DFT results

Formula; Case; Theory; Remark; Result
the reaction CH3OH* → CH3O* + H* on Ir(211) precovered with 1.6 (EtCp) per nm²; 1.82 nm² cell; optB88-vdW//rev-vdW-DF2; not checked against measurements; Δ_rE for separately adsorbed species -0.80 eV
the reaction AlCpI2* → AlI2* + (Cp)* on Al/Rh-terminated RhAl(110); -; rev-vdW-DF2; "this method missed its lab check; the barrier may be far too high, as the path may not begin at the reactant's lowest pose; only an estimate, as no saddle converged"; saddle-point energy with respect to the gaseous reactant -2.84 eV
hexagonal germanium(IV) oxide; Ti incorporated on the Ge sublattice, charge +1, spin 1/2, about C1 symmetry, nucleus: Ti with 4 O at 1.76 to 1.99 Å, part of the defect, 1.99 Å from the atom with the most spin; hybrid DFT (HSE06); "transition-metal guests' couplings missed their lab check; a lower, rearranged state exists; much of the isotropic part may be the PAW potential's error; the orbital term is left out, and may be large"; "smallest-magnitude principal value of the ⁴⁷Ti hyperfine tensor 6.21 MHz; intermediate-magnitude principal value of the ⁴⁷Ti hyperfine tensor 6.74 MHz; largest-magnitude principal value of the ⁴⁷Ti hyperfine tensor 6.93 MHz; core spin-polarisation contribution to the ⁴⁷Ti Fermi contact term -2.13 MHz"
the reaction CN* → C* + N* on Sc/Si-terminated ScSi(010) (axes c < a < b); -; harmonic transition-state theory on RPBE//rev-vdW-DF2; a lower minimum than the products' lies just after the saddle; log10 of the reverse rate constant in s⁻¹ at 300 °C, per site at unit coverages 5.7
amorphous multicomponent oxide with In, Ga and Zn cations in a mole ratio of 1:3:6; O atom (neighbours Zn at 1.95 Å (which has 4 O), Zn at 1.99 Å (4 O), Zn at 2.01 Å (4 O), Zn at 2.11 Å (4 O)), defect-free, quenched sample 6; LAK ΔSCF on r²SCAN geometries; "not checked against measurements; a learned potential made the glass"; core-electron binding energy shift ΔCEBE of O 1s from the O mean in the defect-free film -0.11 eV
clean (111) surface of platinum; "C atom (in C2H5; bonded to 3 H and C) of the adsorbed product of the step ZnEt2 → ZnEt* + Et*, coverage 0.94 per nm²"; RPBE ΔSCF on r²SCAN+rVV10 geometries; "not checked against measurements; the program warned about the relaxation's electronic state; the product may have lower forms"; C 1s CLS (reference: C bonded to 3 H and C in gas-phase Et2Zn, work function φ of the adsorbate-free surface added) -1.22 eV
CO adsorbed on GaN(10-10), with one F on each top Ga and one H on each top N; coverage 1.01 per nm², intact; rev-vdW-DF2//r²SCAN+rVV10; not checked against measurements; adsorption energy E_ads (negative = exothermic) -0.24 eV
amorphous In-Ga-Zn oxide (In:Ga:Zn = 4:1:1); "O atom (bonded to 3 In; 3.05 Å from the defect) at an O vacancy (charge 0; the missing O was bonded to 3 In; nearest metals In at 1.7 Å, In at 2.1 Å, In at 2.5 Å, In at 3.1 Å and In at 3.1 Å)"; DFT (r2SCAN); "such values missed their lab check; a learned potential made the glass; it may ionize in a larger cell"; "¹⁷O C_Q 4.54 MHz; quadrupolar asymmetry parameter η_Q 0.28"
the aqueous cleavage of the Si-Br bond of Si(SiH3)3-Br (a cluster model of silicon after a halogen's etch) by F⁻; 1 further explicit water, etchant at 1 mol/L, associative path; r²SCAN-D4/SMD//B3LYP-D4; "this method missed its lab check; the change with temperature is unreliable; rough, as its top isn't a saddle; with so few waters the barrier may be far off"; log10(k_Eyring/s⁻¹) per bond at 80 °C with 1 mol/L etchant 8.6
4H-SiC(000-1):H (1 H per top C); etch step F2(g) → F (on a further H) + F (on the site's neighbour Si), with the surface's C-Si and C-H parted, which frees HF (the first reaction of F2 near the C-Si back bond of (*Si)3CH), 0.98 nm² cell; r²SCAN+rVV10; "on the hexagonally stacked one of this polytype's two terraces; the path was followed in a higher electronic state"; change in outward dipole moment per cell from the initial surface to the adsorbed products -0.72 e Å
a-Ga-Zn-O (cation ratio Ga:Zn = 1:1); "Zn atom (with a share of the trapped electrons; neighbours O at 1.95, 2.04 and 2.34 Å; nearest metal Ga at 2.41 Å; 2.73 Å from the defect) at interstitial H (charge -1; as a hydroxyl; nearest metals Zn at 2.2 Å, Ga at 2.5 Å, Zn at 2.5 Å, Zn at 2.7 Å and Ga at 3.0 Å)"; LAK ΔSCF on r²SCAN geometries; "not checked against measurements; a learned potential made the glass; metals trap two of the electrons; without the cell's charged background, about 0.2 eV higher per unit of positive charge"; core-electron binding energy shift ΔCEBE of Zn 2p from the Zn mean in the defect-free film -0.29 eV
pristine Al(111) after an uptake of 21.8 O atoms nm⁻²; recoil ejection of AlO from the surface, kick along the outward normal to the group AlO as a whole with ligands that it shared with its neighbours, which has 4 Al-Al, 3 Al-O and 2 O-Al bonds to the surface and whose Al lies 0.66 Å below the highest atom, 0.83 nm² cell at 0 K, one trajectory after a recoil of 15.28 eV; r²SCAN molecular dynamics; -; "outward normal displacement Δz of AlO at 66.61 fs 3.55 Å; outward normal displacement Δz of AlO at 83.74 fs 4.05 Å; outward normal displacement Δz of AlO at 102.73 fs 4.55 Å"
HfO2 (hafnium(IV) oxide); oxygen recoil atom, monoclinic baddeleyite structure, axes a < b < c, β = 99°, bonded to 3 Hf, 192-atom cell at 0 K, kicked about 3° off [010], 40° from pointing at a bonded neighbour, on a line that passes 1.2 Å from the O atom 2.5 Å ahead, one trajectory after a recoil of 22.6 eV; r²SCAN molecular dynamics; -; "PE at 2.73 fs, referenced to the perfect lattice 1.76 eV; PE at 4.1 fs, referenced to the perfect lattice 3.92 eV; PE at 5.5 fs, referenced to the perfect lattice 6.25 eV; PE at 8.56 fs, referenced to the perfect lattice 7.56 eV; PE at 12.8 fs, referenced to the perfect lattice 7.68 eV; PE at 19.09 fs, referenced to the perfect lattice 10.14 eV"
SiH3CH3 adsorbed on Ni/Si-terminated NiSi(111) precovered with 2.6 Si per nm²; 1.16 nm² cell; rev-vdW-DF2; -; "net QTAIM charge on the adsorbate -0.03 e; adsorption-induced work function change -0.09 eV; highest-frequency harmonic mode of the adsorbate 3022 cm^-1"
α-cristobalite SiO2(101) slab with a surface F density of 4.9 atoms/nm²; "N atom (bonded to 2 C and Zr; one of 3 alike) of intact adsorbed Zr(NMe2)4, coverage 0.61 per nm²"; r²SCAN ΔSCF on r²SCAN+rVV10 geometries; "its lab check passed, but had no case like this; at best metastable, as a reacted form is lower"; BE(N 1s) relative to E_vac of the surface prior to adsorption (single-line experimental calibration) 403.53 eV
a-Ga-Zn-O (cation ratio Ga:Zn = 5:1); "Ga atom (neighbours O at 1.85, 1.91 and 1.92 Å; nearest metal Zn at 2.86 Å; 1.73 Å from the defect) with the most spin in its sphere at an O vacancy with two H 2.3 and 2.4 Å away (charge +1; as H2; the missing O was bonded to 3 Ga; the metals nearest to the vacant site are Ga at 1.7 Å, Ga at 2.6 Å, Ga at 2.8 Å, Ga at 2.9 Å and Ga at 3.4 Å)"; LAK on r²SCAN geometries; "not checked against measurements; a learned potential made the glass; the isotropic part lacks core polarization; this form is never the stable one in HSE06"; "⁶⁹Ga isotropic hyperfine coupling constant 4169 MHz; principal ⁶⁹Ga hyperfine coupling constant of smallest magnitude 4081 MHz; gallium-69 principal hyperfine parameter A of intermediate magnitude 4082 MHz; ⁶⁹Ga HFC tensor principal value of greatest magnitude 4343 MHz"